Calculated properties

[GGA-PBE] Co2Ca3Ge3 (Cmcm, no. 63): largest on-site spin moment = 0.000 Bohr magnetons
[HSE06 hybrid DFT] MoV2WO10 (P-4, no. 81), -1% axial strain in the [100] direction: largest on-site spin moment = 1.018 Bohr magnetons